## monoclinic Ga5AlN6 [No. 6]
DFT-PBEsol results
⟨d⟩ from the N site to its 4 NNs: 1.939 Å

## monoclinic In3Al3NSb5 [No. 6]
DFT-PBEsol results
⟨d⟩ from the N site to its 4 NNs: 2.156 Å

## monoclinic CdNTe3 [No. 12]
PBE+D3(BJ) results
⟨d⟩ from the N site to its 4 NNs: 2.338 Å

## In3AlN2As2 [C2]
DFT-r2SCAN results
⟨d⟩ from the N site to its 4 NNs: 2.138 Å